Formula, Space group, Case, Method, Result, measured
BN, F-43m, "(110) surface, 9.0 Å film", DFT (PBEsol), CBM depth below vacuum 4.49 eV, "BN (cubic, F-43m): electron affinity -0.3 eV"
BaF7HPb3, "Amm2, No. 38", -, SevenNet-0 (machine-learned potential), θD from elastic constants 213.3 K, -